Calculated properties

the reactant complex of the gas-phase ligand exchange Cu(acac)2 + SiCl4 → Cu(acac)Cl + SiCl3OC(CH3)(CHC(CH3)(O)), doublet; acac: acetylacetonate
functional: r2SCAN-D4//ωB97X-D3(BJ)
remark: not checked against measurements
relative enthalpy ΔH at 298 K (isolated reactants taken as zero): -22.4 kJ/mol

AlN(0001), with three F for every four top Al atoms, surface Al atom (bonded to 3 N, and to O of the adsorbate; 1.7 Å below the adsorbate-free surface's top heavy atom) beside intact adsorbed EtOH, coverage 1.00 per nm²
functional: r2SCAN ΔSCF on r2SCAN+rVV10 geometries
remark: its lab check passed, but had no case like this; the slab has an unscreened polarization field; a bond of the surface opens
Al 2p3/2 core-level shift from the substrate line (final-state part only): 0.25 eV

hydroxylated monoclinic HfO2(001), with 7.6 bridging OH per nm², reaction O-H* + BCl3 → O-BCl2* + HCl (first ligand exchange), A_cell = 1.06 nm²
functional: transition-state theory on HSE06-D3(BJ)//r2SCAN+rVV10
remark: r2SCAN+rVV10 missed its lab check on barriers; a higher saddle may lie on the way; a lower path may exist
log10(kf/s⁻¹) at 100 °C starting from the adsorbed pre-reaction complex: -1.2
log10(kf/s⁻¹) at 200 °C starting from the adsorbed pre-reaction complex: 1.9
log10(kf/s⁻¹) at 300 °C starting from the adsorbed pre-reaction complex: 4.0
log10(kf/s⁻¹) at 400 °C starting from the adsorbed pre-reaction complex: 5.4

wurtzite zinc oxide, Li–vacancy defect pair (LiZn–VO), charge 0, spin 1/2, about Cs symmetry, nucleus: O with 4 Zn at 1.94 to 2.00 Å, 3.22 Å from the atom with the most spin, mean of 2 alike
functional: PBEsol on HSE06 geometries
remark: this charge is never the stable one
isotropic hyperfine parameter a for ¹⁷O: -21.5 MHz
¹⁷O dipolar hyperfine coupling T (A∥ = a_iso + 2T): -4.79 MHz
CQ(¹⁷O): -0.87 MHz
Voronoi spin population of the atom: 0.033 electrons

amorphous multicomponent oxide with In, Ga and Zn cations in a mole ratio of 2:1:1, O atom (neighbours Zn at 1.98 Å (which has 5 O), In at 2.07 Å (6 O), In at 2.15 Å (7 O), In at 2.28 Å (6 O)), quenched, defect-free, sample ID 8, 1 eV broadening applied, energy calibrant: measured ZnO peak
functional: r2SCAN with a full core hole
remark: not checked against measurements; a learned potential made the glass
peak absorption cross section at the oxygen K edge (1st peak out of 2): 1.15 Mb
σ_peak (O K-edge, 2nd of 2 peaks): 0.83 Mb

hydroxylated α-cristobalite SiO2(101) (single silanols, 4.9 OH/nm²), reaction O-Ge(OEt)3* + Se(SiMe3)2 → O-Ge(OEt)2(Se(SiMe3))* + SiMe3(OEt) (ligand swap with a co-reactant; following O-H* + Ge(OEt)4 → O-Ge(OEt)3* + EtOH; the grafted Ge is bonded to one O of the surface), A_cell = 1.63 nm²
functional: rev-vdW-DF2//r2SCAN+rVV10
remark: not checked against measurements
ΔE_ads of the pre-reaction complex (negative when bound): -0.68 eV
reaction energy from separated reactants to separated products: -0.65 eV
reaction energy at the best site found, after byproduct desorption and relative to the separated reactants: -0.84 eV
energy of the adsorbed products relative to the separated reactants, prior to desorption: -1.04 eV
volatile by-product desorption energy: 0.40 eV

carbon (C) (Fd-3m), Mg–O defect pair (MgC–OC), charge +1, spin 3/2, about Cs symmetry, nucleus: Mg with 1 O at 1.72 Å and 10 C at 1.87 to 2.58 Å, part of the defect, 2.35 Å from the atom with the most spin
functional: HSE06
remark: the ground state is unsure; the isotropic part lacks core polarization
smallest-magnitude principal value of the ²⁵Mg hyperfine tensor: 4.21 MHz
principal value of A(²⁵Mg) with the second-largest magnitude: 6.82 MHz
²⁵Mg HFC principal component Aii (largest in magnitude): 10.4 MHz

dissociation of adsorbed HCOOH to adsorbed HCOO and H on Ru(10-15) with 1.8 preadsorbed acetylacetonate ligands per nm², 1.69 nm² cell, acac: acetylacetonate
functional: r2SCAN+rVV10//rev-vdW-DF2
remark: the same calculation in rev-vdW-DF2 missed its lab check on clean surfaces' barriers; the barrier may be far too high, as the path may not begin at the reactant's lowest pose; any barrier to entering the layer is left out
energy of the activated complex relative to the reactant in the gas phase: -1.34 eV

amorphous In-Ga oxide (In:Ga = 3:1), O atom (bonded to 3 In and 1 Ga; 2.90 Å from the defect) at an O vacancy holding one H (charge +1; as H on metal; the missing O was bonded to 2 In and 2 Ga; nearest metals Ga at 1.9 Å, In at 2.3 Å, Ga at 2.4 Å, In at 2.5 Å and Ga at 3.4 Å)
functional: HSE06 on r2SCAN geometries
remark: such values missed their lab check; a learned potential made the glass; the structure isn't a minimum in HSE06; includes a lasting rearrangement of the glass
¹⁷O quadrupole coupling C_Q (eQV_zz/h): 3.22 MHz

low-density amorphous structure of InGaZnO4 at 5.24 grams per cubic centimetre, O atom (of a hydroxyl; neighbours In at 2.17 Å (which has 6 O), In at 2.17 Å (6 O); H at 0.973 Å; 0.97 Å from the defect) at interstitial H (charge +1; as a hydroxyl; nearest metals In at 2.4 Å, In at 2.6 Å, Ga at 2.9 Å, Ga at 3.0 Å and Zn at 3.2 Å)
functional: r2SCAN with a full core hole
remark: such values missed their lab check; a learned potential made the glass
chemical shift of the O K absorption edge onset vs. the same atom with the defect absent: 1.91 eV
shift in the center of gravity of the O K-edge absorption relative to the same atom without the defect: 0.59 eV

theta-Al2O3 (C2/m), F on O's site next to Hf on Al's site, in its lowest form at each charge
functional: HSE06
remark: the supercell may bias an open shell's anisotropy; not checked against measurements
P_min (q = -1, EF at VBM), lowest principal value of the elastic dipole tensor Pij (P > 0 for expansion): 16.0 eV
P2 (principal elastic dipole components ordered P1 ≤ P2 ≤ P3, positive = expansive), q = -1, EF = E_VBM: 20.6 eV
P_max(q = -1, EF = E_VBM), largest eigenvalue of the elastic dipole tensor (positive = expansion): 21.5 eV

decomposition of surface-bound MoO2F2 to surface-bound MoO2F and F on Mo(110) with 3.6 coadsorbed C2H5 per nm², slab cell with a surface area of 1.12 nm²
functional: harmonic transition-state theory on r2SCAN+rVV10//rev-vdW-DF2
remark: the same calculation in rev-vdW-DF2 missed its lab check on clean surfaces' barriers; may be too fast, as any rise to the separated fragments isn't counted
log10(k1/s⁻¹), forward step, T = 200 °C: 7.8
log10(k1/s⁻¹), forward step, T = 300 °C: 8.7
log10(k1/s⁻¹), forward step, T = 400 °C: 9.4
decadic logarithm of the reactive sticking coefficient at 300 °C in the absence of blocking by the layer: 0.0

amorphous SiOₓ with x = 1.75 (modelled as Si40O70), reaction Si-O + HBr → Si-Br + H-O of one molecule with one Si-O bond, at one 1.63 Å bond picked as typical, with the attacked Si bonded to 4 O, and the leaving O to 2 Si at an angle of 137° to the bond, with the molecule beside it, before it reacts
functional: r2SCAN+rVV10
remark: the glass is a bond-switching model
Bader charge on Si at the site of attack: 3.26 e
Bader charge on the leaving O atom: -1.63 e
net atomic charge of the molecule's Br from Bader analysis: -0.12 e
Bader charge of the transferred hydrogen: 0.16 e

Ge(100)-(2×1) with one OH and one H on each dimer, all OH on the same side of the dimer row, after replacing 3.1 OH per nm² by Cl, removal of one surface atom as GeCl2(g), 1.28 nm² slab cell
functional: RPBE//r2SCAN+rVV10
remark: not checked against measurements; an upper bound
E_removal (easiest site found, any ligands from the surface): 2.96 eV

*SiI2N(CH3)2 decomposition to *N(CH3)2 + *SiI2 over the Si-terminated (021) facet of ZrSi2 (lattice constants c < a < b)
functional: harmonic transition-state theory on rev-vdW-DF2
remark: this method missed its lab check on barriers; the barrier may be too low, as DFT didn't follow the whole path
log10(k1/s⁻¹), forward step, T = 200 °C: 9.2
log10(k1/s⁻¹), forward step, T = 300 °C: 9.9
log10(k1/s⁻¹), forward step, T = 400 °C: 10.3
common logarithm of the rate constant of the back reaction in s⁻¹ per site, at 300 °C and unit coverages: 4.8

gallium arsenide (GaAs) (F-43m), C_Ga at the As core of the perfect 60° dislocation, Burgers vector 1/2⟨110⟩, line along ⟨110⟩, glide plane (111), core structure: glide set, with a 5/7 ring and a single period, one defect per 16.0 Å of line
functional: HSE06 on r2SCAN geometries
remark: not checked against measurements
ground-state charge of the core-segregated defect with EF at the middle of the band gap: 1 e
equilibrium charge state q in the bulk for EF = E_VBM + Eg/2: 1 e
charge transition level ε(+1/0) in the bulk, relative to the VBM: 1.20 eV
charge transition level ε(0/-1) in the bulk, relative to the VBM: 1.21 eV

O_i near the a-HfO2/a-InGa3Zn2O8 interface, 0.4 Å into the amorphous InGa3Zn2O8 from interface 2, bonded to 1 Ga + 1 Hf + 1 O at charge 0, bonded to 1 Ga + 2 Hf + 1 Zn at charge -2
functional: r2SCAN
remark: one site in one model; the same calculation in HSE06 missed its lab check
effective U for charge state -1: -0.36 eV

H_i defect in amorphous In-Ga oxide, cation ratio In:Ga = 1:5, 180-atom cell, configuration 3
functional: r2SCAN + transition-state theory
remark: a learned potential made the glass; the activation energy is too high, to judge by measurements
log10 of the diffusion pre-exponential factor D0 in cm²/s, charge state +1, 100 to 400 °C: -0.5

H_i near the a-La2O3/a-SiO2 interface, distance to interface 2 = 3.5 Å, in a-SiO2, CN(O) = 1 at q = +1, CN(Si) = 1 at q = -1
functional: HISS
remark: one site in one model; includes a wider rearrangement of the stack; its depth differs with its charge; the same calculation in HSE06 missed its lab check
effective U for charge state 0: -3.08 eV

h-BN (P63/mmc), B on N's site next to Mg on B's site, at the measured lattice, charge 0, spin 1/2, about C1 symmetry, nucleus: N with 3 B at 1.44 to 1.45 Å, 3.15 Å from the atom with the most spin, mean of 2 alike
functional: HSE06
¹⁴N A-tensor eigenvalue of smallest magnitude: 2.33 MHz
¹⁴N principal hyperfine coupling constant (middle by magnitude): 2.40 MHz
principal ¹⁴N hyperfine coupling constant of largest magnitude: 5.92 MHz
core-polarization contribution to the ¹⁴N isotropic hyperfine coupling constant: -1.02 MHz

clean Si(001)-2×1, band of the Ge-Si stretch of SiH2 bonded to Cl and Ge (mixed with the motion of the slab's own bonds; one mode per cell) at the reacting site after the step SiH3Cl(g) → SiH2Cl* + H* (at the two atoms of one dimer (bare Si and bare Ge)), 2.4 nm² cell
functional: PBEsol
remark: not checked against measurements; the product may have lower forms
IR intensity per cell with the field normal to the surface: 0.2 km/mol

Si-site Mg at the coincidence heterointerface of CoSi2(111) (Si termination) with TaN(0001) (WC prototype, N termination), Γ = 1/0.86 atoms/nm², 7:12 interface supercell, twisted by 10.9°, TaN lattice strained -2.2% and -2.2%
functional: r2SCAN
remark: not checked against measurements; an idealized interface, with no sites tried inside the TaN; a lower structure may exist; the clean interface may be only metastable; the conductor would break within itself first; the fracture surfaces are metastable
surface segregation energy from a substitutional site in bulk CoSi2 to the TaN fracture surface (negative if favorable): -2.63 eV

zirconium diboride (ZrB2) (P6/mmm), diffusion of interstitial Ta
functional: r2SCAN
remark: not checked against measurements; may not be converged with the cell's size
solution energy at the highest saddle point, relative to bulk Ta: 14.97 eV

ScAl (Pm-3m), freestanding 3.02 nm thick membrane with (111) surface orientation, made, atomic layers: 31, termination: Al on both faces
functional: RPBE on rescaled r2SCAN geometries
DOS at EF: 0.471 states/(eV atom)

vacant P site near the interface of pseudomorphic In0.5Ga0.5P on GaAs(001), 6.3 Å into In0.5Ga0.5P from interface 1, local environment 2 Ga + 2 In
functional: HISS
remark: one site in one model; a metastable level in HSE06; includes a wider rearrangement of the stack; the same calculation in HSE06 missed its lab check
Fermi level position above the GaAs VBM where the stable charge state changes between -2 and -3: 1.52 eV

saddle point for gas-phase formation of Nb(SiCl2CH3)(CH3)2Cl2 from Nb(CH3)3Cl2 and SiCl2 by insertion, singlet PES
functional: ωB97X-D3(BJ)
imaginary frequency ν‡ (absolute value): 50 cm⁻¹
sum of Hirshfeld charges on the atoms of the first reactant: 0.01 e

hydrolysis of the Ge–Si bond in the SiGe cluster model GeH2(SiH3)-SiH3 by H2O in aqueous solution, no-adduct direct mechanism, +1 explicit H2O, neat water
functional: DLPNO-CCSD(T)/CBS//B3LYP-D4 plus ωB97M-V/SMD solvation
remark: this method missed its lab check
G(reactant complex) − G(separated reactants) at 25 °C: 19.6 kJ/mol
Gibbs energy of activation Δ‡G at 25 °C referenced to the separated reactants (Ge–O bond making, Ge–Si bond breaking, hydrogen transfer): 224.3 kJ/mol
ΔGPC relative to isolated reactants (T = 25 °C): 35.5 kJ/mol

zinc-blende GaSb (F-43m), Co on Ga's site, charge -1, 3 unpaired electrons, no free-carrier scattering, 1e20 defects/cm³
functional: PBEsol (partly with r2SCAN force constants) + T-matrix and Boltzmann transport
remark: the same calculation in r2SCAN missed its lab check on dopants that give free carriers; the defect's scattering is probably a little low; leaves out scattering by the defect's spin or reorientation; the host's gap nearly or wholly closes in this functional
average phonon-defect scattering rate at 0.5 THz due to force-constant changes only: 0.048 ns⁻¹
average phonon-defect scattering rate at 1 THz due to force-constant changes only: 1.2 ns⁻¹
average phonon-defect scattering rate at 1.5 THz due to force-constant changes only: 15 ns⁻¹
average phonon-defect scattering rate at 2 THz due to force-constant changes only: 17 ns⁻¹
average phonon-defect scattering rate at 3 THz due to force-constant changes only: 2.2 ns⁻¹

NH2/NH-terminated β-Si3N4(0001) (6.0 NH2 nm⁻², 6.0 NH nm⁻²), band of the N-H stretch of hydrogen-bonded NH bonded to two Si (the higher in wavenumber of 2 such; one mode per cell) at the reacting site after the step N-H* + SiCl4 → N-SiCl3* + HCl, 1.5 nm² per periodic cell
functional: rev-vdW-DF2
remark: such values missed their lab check in r2SCAN+rVV10; the product may have lower forms
ν̃_harm: 3148 cm⁻¹

gas-phase dissociative ionization e⁻ + Ti(OtBu)4 → Ti(OtBu)3 + OtBu⁺ (rearranged) + 2 e⁻
functional: B2GP-PLYP-D3(BJ)//ωB97X-D3(BJ)
remark: not checked against measurements
0 K thermochemical threshold energy: 10.27 eV

interstitial O near the interface of amorphous Al2O3 on amorphous In3GaZn2O8, 2.5 Å into the amorphous In3GaZn2O8 from interface 2, bonded to 1 Ga + 2 In + 1 Zn at charge +1, bonded to 3 In + 1 Zn at charge -2
functional: HISS
remark: one site in one model; shallow levels aren't counted; the defect moves or rebonds away from this site
q(EF = E_VBM), a-In3GaZn2O8: 1 e
equilibrium defect charge in the n-type limit, EF = EC of amorphous In3GaZn2O8: -2 e

hydrogenated amorphous carbon (a-C:H) with 36% H (modelled as C96H54), reaction C=C + HBr → C(Br)-CH of one molecule with one C=C bond, at one 1.35 Å bond picked for a low transition state, with the attacked C bonded to 1 H and 2 C, and the double bond's other C to 1 H and 2 C at angles of 118° and 125° to the bond
functional: r2SCAN+rVV10
remark: this method missed its lab check on reaction energies; the glass is a bond-switching model
free energy change of the reaction at 25 °C with every gaseous species at 1 bar: 0.41 eV
free energy change of the reaction at 400 °C with every gaseous species at 1 bar: 1.03 eV
free energy change of the reaction at 900 °C with every gaseous species at 1 bar: 1.85 eV